Calculated properties

| formula | symmetry | case | method | remark | result |
|---|---|---|---|---|---|
| the gas-phase dissociative electron attachment e⁻ + GeH(OMe)3 → GeH(OMe)2 + OCH3⁻ | - | - | ωB97M-V//ωB97X-D3(BJ) | not checked against measurements | thermochemical reaction threshold ΔE(0 K) 2.36 eV |
| tantalum(IV) carbide | Fm-3m | Ta diffusion via vacancies, diffusion of a constituent element | r2SCAN | not checked against measurements; activation energies built on it missed their lab check | migration barrier in all three dimensions 5.42 eV |
| Heusler Ni2ZnGe | - | monocrystalline with (110) top facet, current flow in the plane of that facet and normal to [1-10], zero surface specularity | r2SCAN + a Boltzmann size-effect model | not checked against measurements; its bulk resistivity comes from a calculation that missed its lab check | resistivity at 295 K for a film thickness of 5 nm 22.3 uOhm cm; resistivity at 295 K for a film thickness of 10 nm 18.6 uOhm cm; resistivity at 295 K for a film thickness of 20 nm 16.4 uOhm cm |
| HfO2(-111) (monoclinic, hydroxylated, terminal OH 2.3/nm², bridging OH 2.3/nm²) | - | band of the antisymmetric C-H stretch of CH2 bonded to C and S (mixed with the antisymmetric C-H stretch of CH3 bonded to C; one mode per cell) at the reacting site after the step OH* + EtSH → SEt* + H2O, computational cell 1.3 nm² in area | rev-vdW-DF2 | the product may have lower forms | d_avg of the bonds involved in the stretching mode 1.100 Å |
| α-cristobalite SiO2(101) surface with 4.9 single silanol groups per nm² | - | N atom (in C10H24N3W; bonded to 2 C and W) of the adsorbed product of the step O-H* + W(NtBu)2(NMe2)2 → O-W(NtBu)2(NMe2)* + HNMe2, coverage 0.61 × 10¹⁴ cm⁻² | r2SCAN ΔSCF on r2SCAN+rVV10 geometries | not checked against measurements; the product may have lower forms | core-level N 1s binding-energy shift (relative to N bonded to 2 C and W in gaseous W(NtBu)2(NMe2)2) 0.77 eV; initial-state part of the N 1s shift (relative to N bonded to 2 C and W in gaseous W(NtBu)2(NMe2)2) 1.32 eV; final-state (screening) part of the N 1s shift (relative to N bonded to 2 C and W in gaseous W(NtBu)2(NMe2)2) -0.55 eV |
| Ni interstitial within a freestanding 2H-MoSe2 monolayer | - | - | rev-vdW-DF2 | - | lowest-energy charge state for a mid-gap Fermi level 0.00 e |
| amorphous In-Ga-Zn-O (In:Ga:Zn = 1:1:2) | - | O atom (bonded to 1 In, 1 Ga and 2 Zn; 3.81 Å from the defect) at an O vacancy (charge +2; the missing O was bonded to 2 In and 2 Zn; nearest metals In at 2.0 Å, Zn at 2.4 Å, In at 2.5 Å, Zn at 3.2 Å and Zn at 3.3 Å) | r2SCAN | such values missed their lab check; a learned potential made the glass; includes a lasting rearrangement of the glass | ¹⁷O quadrupolar coupling constant C_Q 2.66 MHz; ηQ 0.35 |
| LuPdGa | Pnma | r2SCAN-relaxed structure, b < a < c | r2SCAN | - | Sharvin conductance per unit area through the (111) plane 0.573 ×10¹⁵ S/m² |
| reaction GaCl2Br(g) + e⁻ → GaClBr⁻(g) + Cl(g) | - | - | CCSD(T)//ωB97X-D3(BJ) | not checked against measurements | thermochemical reaction threshold ΔE(0 K) 0.99 eV |
| the reaction HCl* → Cl* + H* on W(110) | - | - | harmonic transition-state theory on r2SCAN+rVV10//rev-vdW-DF2 | the same calculation in rev-vdW-DF2 missed its lab check on barriers; the saddle is mainly another motion than the bond's breaking | log₁₀(k_−1/s⁻¹), reverse step, per site with θ = 1 for each reacting adsorbate, T = 300 °C -8.5; log10 of the reaction probability per gas-surface collision at 300 °C 0.0 |
| ScCl on the Al/Sc-terminated (111) surface of Al3Sc at an initial N coverage of 12.1 atoms nm⁻² | - | slab area 1.16 × 10⁻¹⁴ cm² per cell | rev-vdW-DF2 | this method missed its lab check on clean surfaces; the surface itself rearranges; the layer has a lower arrangement that the search missed; may include a further rebuilding of the surface | energy of formation from Sc(s), HCl(g) and H2(g) -5.00 eV; adsorption energy relative to that on the clean surface (positive = destabilized) -2.70 eV |
| amorphous In-Ga-Zn-O (In:Ga:Zn = 1:3:6) | - | Zn atom (bonded to 4 O at 1.89 to 2.07 Å), pristine, quenched model 2 | HSE06 on r2SCAN geometries | such values missed their lab check; a learned potential made the glass | electric quadrupole interaction constant C_Q(⁶⁷Zn) 25.8 MHz |
| otherwise clean Si(001)-(2×1) surface | - | band of the bend of SiH bonded to three Si (2 modes per cell) at the reacting site after the step SiH2* → SiH* + H* (bridging neighbouring atoms of two dimers in one row (Si and Ge)), computational cell 2.4 nm² in area | rev-vdW-DF2 | not checked against measurements; the product may have lower forms | infrared intensity per cell for polarization perpendicular to the surface 0.1 km/mol |
| amorphous InGaZnO4 | - | Ga atom (bonded to 4 O; 3.88 Å from the defect) at interstitial H (charge -1; as a hydroxyl; nearest metals In at 2.5 Å, In at 2.5 Å, In at 2.6 Å, Zn at 2.9 Å and Ga at 3.1 Å) | r2SCAN | such values missed their lab check; a learned potential made the glass; metals trap two of the electrons, and in HSE06 such forms are almost never as stable as charge +1; includes a lasting rearrangement of the glass | C_Q (e²qQ/h) of ⁷¹Ga 12.0 MHz; ηQ 0.22 |
| reaction Ru(dmbd)(CO)3* → Ru(CH3C(CH)C(CH2)CH3)(CO)3* + H* on Ru(0001) precovered with 0.6 dmbd per nm² | - | 1.59 nm² cell, dmbd: 2,3-dimethylbutadiene | optB88-vdW//rev-vdW-DF2 | the same calculation in rev-vdW-DF2 missed its lab check on clean surfaces' barriers; DFT didn't follow the whole path | energy of the activated complex relative to the reactant in the gas phase -3.51 eV; change in transition-state energy from the clean surface, with both energies relative to the gas -0.29 eV |
| aqueous conversion of [Co(C6H5O7)(H2O)3]⁻ (octahedral, quartet, ligand bound by 1 alcohol OH and 2 carboxyl O, protonated at coordinated alcohol O) to [Co(C6H5O7)(H2O)2]⁻ (trigonal bipyramidal, quartet, ligand bound by 1 alcohol OH and 2 carboxyl O, protonated at coordinated alcohol O) | - | balanced by liquid water; ligand, in any protonation state: citrate | PBE0-D3(BJ)/SMD//B3LYP-D4 with no outer waters | not checked against measurements | change in standard Gibbs free energy at 25 °C 13.3 kJ mol⁻¹ |
| c-[CCCH(O)CHCH]* → CHCHCCCHO* on Mo(321) | - | - | harmonic transition-state theory on optB88-vdW//rev-vdW-DF2 | the same calculation in rev-vdW-DF2 missed its lab check on barriers | decadic logarithm of the forward rate coefficient in s⁻¹ at 200 °C 9.0; decadic logarithm of the forward rate coefficient in s⁻¹ at 300 °C 9.7; decadic logarithm of the forward rate coefficient in s⁻¹ at 400 °C 10.3; log₁₀ of the backward rate constant kb (s⁻¹) at 300 °C 5.3 |
| P-doped amorphous SiO2 (PSG) with eight Si atoms for every P atom (simulation cell Si32P4O74) | - | one NO molecule, at the bottleneck of a single glass model, ring made of 12 Si, 1 P and 13 O, centered 2.22 Å from the nearest atom of the undeformed glass, closest gas–glass pair O–O at 2.51 Å | transition-state theory on r2SCAN+rVV10 | not checked against measurements; the glass is a bond-switching model; the search can miss sites where the gas takes an electron or reacts; uncertain by an order of magnitude or more; a real film may be far more permeable | base-10 logarithm of the gas permeability of that cell in mol/(m·s·Pa) at 25 °C in the dilute limit -25.3; base-10 logarithm of the gas permeability of that cell in mol/(m·s·Pa) at 200 °C in the dilute limit -21.6; base-10 logarithm of the gas permeability of that cell in mol/(m·s·Pa) at 400 °C in the dilute limit -19.7; base-10 logarithm of the gas permeability of that cell in mol/(m·s·Pa) at 900 °C in the dilute limit -17.6 |
| hydrogenated amorphous carbon (a-C:H) with 36% H (modelled as C96H54) | - | one Ne atom, at one cell's bottleneck, in a ring of 21 C atoms, centred 1.44 Å from the nearest atom of the undisturbed glass, closest contact Ne to H 1.91 Å, at the transition state | r2SCAN+rVV10 | the glass is a bond-switching model | harmonic vibrational frequency of the guest's highest mode with the glass atoms frozen 300 cm^-1; 2nd highest harmonic vibrational wavenumber of the guest in the rigid glass 140 cm^-1 |
| clean (100)-oriented TiN surface | - | C atom (bonded to H and 2 C; one of 4 alike) of intact adsorbed benzotriazole, coverage 0.86 × 10¹⁴ cm⁻² | r2SCAN+rVV10 | - | C–H bond length 1.08 Å; d_C-C 1.39 Å; vertical position with respect to the top non-H surface atom prior to adsorption 3.9 Å |
| zinc-blende GeSi | F-43m | Re at the Ge position, each chemical potential set to the energy per atom of the pure element | HSE06 | a hybrid suits this metal reservoir poorly; not checked against measurements | ΔHf (EF = E_VBM + Eg/2) 2.44 eV; defect charge state q (EF at midgap) -1 e; formation energy at the VBM for charge state 0 2.89 eV; formation energy at the VBM for charge state -1 2.99 eV |
| the gas-phase dissociative ionization e⁻ + InCl(NEtMe) → In(NEtMe) + Cl⁺ + 2 e⁻ | - | - | CCSD(T)//ωB97X-D3(BJ) | not checked against measurements | thermochemical reaction threshold ΔE(0 K) 15.21 eV |
| beta-trisilicon tetranitride | - | vacancy–C complex (V(Si)–C(Si)), net charge 0, spin quantum number 1, approx. C1 local symmetry | PBEsol on HSE06 geometries | the ground state is unsure | total net spin on carbon atoms 0.00 electrons; total net spin on nitrogen atoms 1.93 electrons; total net spin on silicon atoms 0.07 electrons |
| p(2×2) asymmetric-dimer reconstruction of clean Ge(100) | - | surface Ge atom (bonded to H and 3 Ge; 0.4 Å below the adsorbate-free surface's top heavy atom) beside reacted HBr (split into Br (on Ge) and H (on Ge)), coverage 0.78 × 10¹⁴ cm⁻² | r2SCAN ΔSCF on r2SCAN+rVV10 geometries | its lab check passed, but had no case like this; a 3p hole stands in for the 3d one; other products may be lower | BE(Ge 3d5/2) relative to E_vac of the surface prior to adsorption (single-line experimental calibration) 34.00 eV; ΔEB(Ge 3d5/2) relative to the substrate line 0.20 eV; Ge 3d5/2 core-level shift excluding final-state screening, relative to the same line of the substrate 0.03 eV; final-state contribution to the Ge 3d5/2 core-level shift relative to the substrate peak 0.17 eV |